First-principles data

DFT (r2SCAN) run on ScInAl2N4 (P-4m2), +2.4% biaxial strain in the (001) plane finished: calculated band gap = 2.39 eV
vdW-DF2 run on Ti2N2Se (P-3m1), on the lattice of Hf2N2Se finished: calculated band gap = 0.00 eV
hybrid DFT (HSE06) run on monoclinic Na2Pb2S3 (C2/m), uniaxial strain ∥ [001]: -0.75% finished: calculated band gap = 1.90 eV
hybrid DFT (HSE06) run on monoclinic HgPb3S2Te2 (Cm) finished: calculated band gap = 0.60 eV
hybrid DFT (HSE06) run on tetragonal Li2BaS2 (I4/mmm) finished: calculated band gap = 2.96 eV
hybrid DFT (HSE06) run on orthorhombic La2Au2Zn4InGa (C222) finished: calculated band gap = 0.00 eV
WC run on tetragonal ZrNi6Al (P4/mmm), external pressure of 16 GPa finished: calculated band gap = 0.00 eV
BEEF-vdW run on CsMgAs (P4/nmm) finished: calculated band gap = 1.09 eV